Calculated properties

Crystal & Space group & Theory & Result & experimental value \\
\hline
hexagonal AcCuSi & P63/mmc & PBEsol & density 7.85 g/cm³; total DOS at the Fermi energy 0.43 per eV per atom & - \\
CrB-type BNi & - & r²SCAN & density 7.30 g/cm³; signed distance to the hull of all other phases (positive above) 2 meV atom⁻¹; atomization energy per atom 5.64 eV per atom; total DOS at the Fermi energy 0.26 per eV per atom & density 7.17 g/cm³ (orthorhombic, theoretical density) \\
orthorhombic As2Cs3Sc & Ibam & r2SCAN+rVV10 & density 4.15 g/cm³; signed distance to the hull of all other phases (positive above) -25 meV atom⁻¹; atomization energy per atom 2.98 eV per atom & - \\
orthorhombic Cu4La3Pt4 & Immm & r²SCAN & density 11.26 g/cm³; signed distance to the hull of all other phases (positive above) 58 meV atom⁻¹; atomization energy per atom 5.30 eV per atom; total DOS at the Fermi energy 0.37 per eV per atom & - \\
SrYPd2 & P4/mmm & r²SCAN & density 6.90 g/cm³; signed distance to the hull of all other phases (positive above) 39 meV atom⁻¹; atomization energy per atom 4.26 eV per atom; total DOS at the Fermi energy 0.50 per eV per atom & - \\
monoclinic Cl5Cs3ISc & P21/m & r2SCAN+rVV10 & density 3.35 g/cm³; signed distance to the hull of all other phases (positive above) 48 meV atom⁻¹; atomization energy per atom 3.77 eV per atom & - \\
Pb2CdCl2F4 & I4/mmm & r2SCAN+rVV10 & density 7.08 g/cm³; signed distance to the hull of all other phases (positive above) 12 meV atom⁻¹; atomization energy per atom 3.75 eV per atom & - \\
rhombohedral O3Y2 & R-3c & r²SCAN & density 5.15 g/cm³; signed distance to the hull of all other phases (positive above) 50 meV atom⁻¹; atomization energy per atom 7.17 eV per atom & O3Y2 (Ia-3): density 5.01 g/cm³ (298 K), cohesive energy 7.257 eV per atom (heats of formation) \\
FeSi-type OsSi & - & r²SCAN & density 13.46 g/cm³; signed distance to the hull of all other phases (positive above) -2 meV atom⁻¹; atomization energy per atom 6.77 eV per atom & density 13.704 g/cm³ (X-ray) \\
B33 HfPt & - & PBE & density 16.33 g/cm³; signed distance to the hull of all other phases (positive above) -122 meV atom⁻¹; atomization energy per atom 7.09 eV per atom; total DOS at the Fermi energy 0.45 per eV per atom & - \\
tetragonal Cu2O5Sr2 & P4/mmm & r²SCAN & density 5.73 g/cm³; atomization energy per atom 4.58 eV per atom; total DOS at the Fermi energy 0.525 per eV per atom & - \\
KTh4Si5 & Cmcm & PBE & density 7.20 g/cm³; signed distance to the hull of all other phases (positive above) 73 meV atom⁻¹; atomization energy per atom 5.41 eV per atom; total DOS at the Fermi energy 0.70 per eV per atom & - \\
monoclinic Cd3Cs4Pt8Zn & P2/m & PBE & density 8.43 g/cm³; atomization energy per atom 3.39 eV per atom; total DOS at the Fermi energy 0.55 per eV per atom & - \\
monoclinic Ba2Cl2S4W & C2 & r2SCAN+rVV10 & density 3.96 g/cm³; signed distance to the hull of all other phases (positive above) 92 meV atom⁻¹; atomization energy per atom 4.88 eV per atom & - \\
cubic Ac3In & Pm-3m & r2SCAN+rVV10 & density 8.80 g/cm³; atomization energy per atom 3.81 eV per atom; total DOS at the Fermi energy 1.567 per eV per atom & - \\
trigonal Ba2O6RhTa & P-3m1 & r²SCAN & density 7.20 g/cm³; signed distance to the hull of all other phases (positive above) 139 meV atom⁻¹; atomization energy per atom 6.07 eV per atom & - \\
PrScGe & I4/mmm & r²SCAN & density 5.66 g/cm³; signed distance to the hull of all other phases (positive above) -45 meV atom⁻¹; total DOS at the Fermi energy 0.48 per eV per atom & - \\
wurtzite CoO & P63mc & r2SCAN+U & density 5.21 g/cm³; signed distance to the hull of all other phases (positive above) -89 meV atom⁻¹ & CoO (fcc, Fm-3m): density 6.45 g/cm³ \\
rhombohedral Ba2BrCuO2 & R-3m & r²SCAN & density 4.77 g/cm³; signed distance to the hull of all other phases (positive above) -33 meV atom⁻¹; atomization energy per atom 4.76 eV per atom & - \\
CuZnS2 & I-42d & r²SCAN & density 4.36 g/cm³; signed distance to the hull of all other phases (positive above) 66 meV atom⁻¹; atomization energy per atom 3.39 eV per atom; total DOS at the Fermi energy 0.74 per eV per atom & - \\
trigonal AuTe2Y & P3m1 & r²SCAN & density 7.26 g/cm³; atomization energy per atom 4.00 eV per atom & - \\
monoclinic O6P2Sn & C2 & r2SCAN+rVV10 & density 3.74 g/cm³; atomization energy per atom 5.23 eV per atom & O6P2Sn (amorphous): density 3.38 g/cm³ (296 K) \\
trigonal AlGeHSr & P3m1 & r²SCAN & density 4.02 g/cm³; signed distance to the hull of all other phases (positive above) -60 meV atom⁻¹; atomization energy per atom 3.51 eV per atom & - \\
CsPt2Ge2 & I4/mmm & PBE & density 8.50 g/cm³; signed distance to the hull of all other phases (positive above) -48 meV atom⁻¹; atomization energy per atom 4.30 eV per atom; total DOS at the Fermi energy 0.62 per eV per atom & - \\